At the r²SCAN+rVV10 level, the band of the symmetric Si-C stretch of CH3 bonded to Si (mixed with the symmetric Si-O stretch of O bonded to two Si; one mode per cell) at the reacting site before the step O-SiMe3* + [AlMe2(OiPr)]2 → O-Al2Me3(OiPr)2* + SiMe4 (earlier: SiMe3(NMe2) binds at O-H and loses NMe2 as HNMe2) on hydroxylated α-cristobalite SiO2(101) (single silanols, 4.9 OH/nm²) (simulation cell of 1.6 nm²) (remark: such values missed their lab check in r2SCAN+rVV10; less sure, as it couples to atoms that were held) shows a wave number (harmonic) of 600 1/cm and a harmonic wavenumber with deuterium substituted for hydrogen of 545 1/cm.